[the study of adsorption in HSE06 (starting from r²SCAN's structures)] SrIr2Zn9(110) surface (No. 141): adsorption energy of OH by HSE06 = -1.05 eV, adsorption energy of Cl by HSE06 = -1.89 eV, adsorption energy of Cl less that of OH by HSE06 = -0.842 eV
[the study of adsorption in HSE06 (starting from r²SCAN's structures)] TiGaSi (Cmcm), (151) surface: adsorption energy of OH by HSE06 = -1.24 eV, adsorption energy of Cl by HSE06 = -1.75 eV, adsorption energy of Cl less that of OH by HSE06 = -0.514 eV
[the study of adsorption in HSE06 (starting from r²SCAN's structures)] LaAsO3(10-1) surface (No. 11): adsorption energy of OH by HSE06 = 1.43 eV
[the study of adsorption in HSE06 (starting from r²SCAN's structures)] wolframite-type ScTaO4(11-1) surface (No. 13): adsorption energy of OH by HSE06 = 1.87 eV
[the study of adsorption in HSE06 (starting from r²SCAN's structures)] SmNi2Zn9(210) surface (No. 141): adsorption energy of OH by HSE06 = -1.40 eV, adsorption energy of Cl by HSE06 = -2.19 eV, adsorption energy of Cl less that of OH by HSE06 = -0.798 eV
[the study of adsorption in HSE06 (starting from r²SCAN's structures)] HgWO4(110) surface (No. 15): adsorption energy of OH by HSE06 = 2.24 eV
[the study of adsorption in HSE06 (starting from r²SCAN's structures)] KV3O7(001) surface (No. 12): adsorption energy of OH by HSE06 = 2.02 eV
[the study of adsorption in HSE06 (starting from r²SCAN's structures)] ZnNiGeO4(001) surface (No. 91): adsorption energy of OH by HSE06 = 1.03 eV
[the study of adsorption in HSE06 (starting from r²SCAN's structures)] ZnNiTe3O8(111) surface (No. 5): adsorption energy of OH by HSE06 = 1.66 eV
[the study of adsorption in HSE06 (starting from r²SCAN's structures)] Pd3Bi2Se2 (C2/m), (001) surface: adsorption energy of OH by HSE06 = 0.65 eV, adsorption energy of O by HSE06 = 1.96 eV, adsorption energy of O less that of OH by HSE06 = 1.31 eV
[the study of adsorption in HSE06 (starting from r²SCAN's structures)] Ba2Gd2O5(110) surface (No. 99): adsorption energy of OH by HSE06 = 0.15 eV
[the study of adsorption in HSE06 (starting from r²SCAN's structures)] monoclinic double perovskite Sr2MnTeO6(010) surface: adsorption energy of OH by HSE06 = -0.36 eV
[the study of adsorption in HSE06 (starting from r²SCAN's structures)] Ba2ZnUO6 (Fm-3m), (110) surface: adsorption energy of OH by HSE06 = 1.09 eV
[the study of adsorption in HSE06 (starting from r²SCAN's structures)] Na2Pb(BO3)2(0001) surface (No. 148): adsorption energy of OH by HSE06 = 2.47 eV
[the study of adsorption in HSE06 (starting from r²SCAN's structures)] Ba2Ta2O7(100) surface (No. 63): adsorption energy of OH by HSE06 = 1.08 eV
[the study of adsorption in HSE06 (starting from r²SCAN's structures)] SrLaFeO4(110) surface (No. 129), slab: large: adsorption energy of OH by HSE06 = 0.20 eV
[the study of adsorption in HSE06 (starting from r²SCAN's structures)] K2Ti4O9(100) surface (No. 12) (remark: at this coverage): adsorption energy of OH by HSE06 = 2.76 eV
[the study of adsorption in HSE06 (starting from r²SCAN's structures)] ZnNiGe2O6(010) surface (No. 15): adsorption energy of OH by HSE06 = 1.66 eV
[the study of adsorption in HSE06 (starting from r²SCAN's structures)] delafossite CuInO2(01-12) surface: adsorption energy of OH by HSE06 = 0.64 eV
[the study of adsorption in HSE06 (starting from r²SCAN's structures)] α-Ga4GeO8 (C2/m), (20-1) surface: adsorption energy of OH by HSE06 = 1.81 eV
[the study of adsorption in HSE06 (starting from r²SCAN's structures)] Sr2Fe2O5(111) surface (No. 69): adsorption energy of OH by HSE06 = -0.74 eV
[the study of adsorption in HSE06 (starting from r²SCAN's structures)] BiMg2O2(AsO4) (No. 63), (130) slab: adsorption energy of OH by HSE06 = 2.31 eV
[the study of adsorption in HSE06 (starting from r²SCAN's structures)] mullite-type Bi2Ga4O9(001) surface: adsorption energy of OH by HSE06 = 2.22 eV
[the study of adsorption in HSE06 (starting from r²SCAN's structures)] NbBO4 (I41/amd), (101) surface: adsorption energy of OH by HSE06 = 2.35 eV